{"formula": "Al6AsP5", "sg": "No. 8", "case": "ε = +2% along [001], all other strain components zero", "xc": "HSE06@PBE", "calculated direct band gap [eV]": 2.500}